First-principles data

According to PBE0-D3(BJ)//ωB97X-D3(BJ), the Cl-loss channel forming C₂F₅⁻ in DEA to gaseous C₂F₅Cl (parent molecule: chloropentafluoroethane) (remark: not checked against measurements) has a 0 K thermochemical threshold energy of 1.89 eV.
At the PBEsol level, the jump of one host Al atom into a neighboring Al vacancy in Al8Mo3 [C2/m] (2.65 Å jump with fractional vector -0.04, -0.5, 0.18, from the 4i Al site whose nearest neighbor is Al at 2.65 Å to an equivalent one, cell with β = 101°) (remark: not checked against measurements) shows an activation barrier for the jump of 0.53 eV.
At the scalar-relativistic PBE0 level, an isolated neutral Ca–Xe atom pair (lowest-energy electronic solution found, vs. two non-interacting atoms) (remark: not checked against measurements) shows a V(r = 0.6 Å) of 1054.0 eV, a V(r = 0.7 Å) of 635.7 eV, a V(r = 0.8 Å) of 411.3 eV, a V(r = 0.9 Å) of 280.0 eV, a V(r = 1 Å) of 195.6 eV and a V(r = 1.1 Å) of 136.9 eV.
At the optB88-vdW//rev-vdW-DF2 level, loss of one Cl atom from adsorbed Ta(CH₃)₃Cl₂ to the surface, forming Ta(CH₃)₃Cl* and Cl*, on Si-terminated TaSi₂(10-12) (remark: this method puts whole depositions too far uphill) shows an energy of reaction with all species adsorbed separately of -0.11 eV.
According to PBEsol, Al at the Ir Σ3 (112)[1-10] symmetric tilt GB (fcc) (one impurity atom per 0.72 nm²) (remark: the same calculation in r2SCAN missed its lab check) has a min E_seg vs. substitutional solute in bulk Ir (E_seg < 0: segregation favored) of -0.10 eV.
According to r2SCAN+rVV10, the band of the Si-H stretch of SiH bonded to three Si (3 modes per cell) at the reacting site after the step Si-H* + SiCl4 → Si-SiCl3* + HCl on Si(100)-(2×1)-H phase with all dimers doubly occupied as H–Si–Si–H (supercell cross-section 1.2 nm²) (remark: the product may have lower forms) has a bond length averaged over the stretching bonds of 1.488 Å and a Cartesian harmonic force constant k coupling the two atoms along their bond of 16.4 eV/Å².
At the rev-vdW-DF2//r2SCAN+rVV10 level, the reaction HfCl4 → HfCl3* + Cl* (dissociative adsorption) on (0001)-oriented Ru surface carrying 25% of a monolayer of O in hcp hollows with 2×2 ordering (periodic surface cell, 1.01 nm²) (remark: r2SCAN+rVV10 missed its lab check on barriers) shows a barrier height referenced to the adsorbed state of 0.28 eV, a relative energy of the transition state (zero = separated reactants) of -2.01 eV and an Ea,rev of 0.25 eV.
According to r2SCAN molecular dynamics, one impact of a neutral 6.8 eV Xe atom on bare Pt(111) (incident at 30° from the normal, on a line that passes 1.75 Å from Pt at the top and 1.50 Å from Pt at the top, slab at 0 K, depths below the host's highest atom, negative above it) (remark: one trajectory, not a mean) has a projectile nearest-neighbour distance after 113.5 fs of 2.38 Å, a projectile nearest-neighbour distance after 149.5 fs of 2.49 Å, a projectile nearest-neighbour distance after 209.5 fs of 3.20 Å, a projectile nearest-neighbour distance after 269.5 fs of 3.63 Å, a projectile nearest-neighbour distance after 299.5 fs of 3.96 Å and a projectile nearest-neighbour distance after 359.5 fs of 4.77 Å.
According to RPBE//r2SCAN+rVV10, the reaction NH3(g) → NH2* + H* (dissociative adsorption) at the two atoms of one dimer (bare Ge and bare Ge) on 2×1 reconstruction of the clean Si(001) surface (periodic surface cell, 2.36 nm²) (remark: not checked against measurements) has a reaction energy ΔE, separated reactants → product of -0.41 eV.
According to transition-state theory on HSE06-D3(BJ)//r2SCAN+rVV10, the etch step (*O)3SiF + PF3(g) → (*O)2SiF2 + *OPF2 (PF3 breaking the Si-O back bond) on a-SiO₂ surface with OH coverage of 4.1 nm⁻² (1.45 nm² slab cell, reaction at the Si with starting bonds of 1.58 Å to F and 1.60, 1.61 and 1.63 Å to O, of which the 1.63 Å one is cleaved) (remark: r2SCAN+rVV10 missed its lab check on barriers; one patch of a glass that a learned potential made; one site of one small amorphous model; the reference surface relaxed to a lower form; the surface is metastable, as it has a lower form) has a log10 of the forward rate per vacant site (s⁻¹) from the gas at a reactant partial pressure of 1 Torr and 25 °C of -29.6, a log10 of the forward rate per vacant site (s⁻¹) from the gas at a reactant partial pressure of 1 Torr and 250 °C of -16.7, a log10 of the forward rate per vacant site (s⁻¹) from the gas at a reactant partial pressure of 1 Torr and 600 °C of -9.6, a log10 of the forward rate constant (s⁻¹) at 25 °C, starting from the adsorbed reactant of -25.5, a log10 of the forward rate constant (s⁻¹) at 250 °C, starting from the adsorbed reactant of -9.9 and a log10 of the forward rate constant (s⁻¹) at 600 °C, starting from the adsorbed reactant of -1.6.
At the harmonic transition-state theory on r2SCAN+rVV10//rev-vdW-DF2 level, the decomposition of surface-bound CH₃OH to surface-bound CH₂OH and H on Rh(111) with 6.0 coadsorbed CO per nm² (cell cross-section 1.01 nm^2) (remark: the same calculation in rev-vdW-DF2 missed its lab check on clean surfaces' barriers; the slab's lower magnetic state isn't used) shows a log10(kf/s⁻¹) at 200 °C of 6.6, a log10(kf/s⁻¹) at 300 °C of 7.6, a log10(kf/s⁻¹) at 400 °C of 8.4 and a log10 of the site-normalized backward rate constant in s⁻¹ at unit coverages, 300 °C of 6.9.
At the HSE06 ΔSCF level, an N atom (bonded to 3 Si at 1.69 to 1.75 Å; 2.7 Å from the defect's centre; 6.5 Å into the amorphous Si3N4 from the interface) at an N vacancy (charge -2; spin moment 1 μB; 4.6 Å into the amorphous Si3N4 from the interface) in a stack of SiO2 on Si3N4 (remark: atoms' shifts narrowly missed their lab check; one small model of the interface; the mean of any spin-split line; atoms move off their sites) shows a ΔEB(N 1s) referenced to the average line position inside the a-Si₃N₄ layer without the defect of -1.98 eV.